{"compound": "LiTlCl2", "space_group": "Cmcm", "method": "r²SCAN", "longest distance from Tl to its first shell of neighbours [Å]": 3.271}
{"compound": "Tl₃TeBr", "space_group": "C2/m", "system": "biaxial ε∥ = +3%, (100) plane", "method": "HSE06", "longest distance from Tl to its first shell of neighbours [Å]": 3.871, "strain normal to the (100) plane [%]": -4.621}
{"compound": "CsK2TlCl4", "space_group": "P2/m", "system": "+2.4% biaxial strain in the (001) plane", "method": "r²SCAN", "longest distance from Tl to its first shell of neighbours [Å]": 3.310, "strain normal to the (001) plane [%]": -2.920}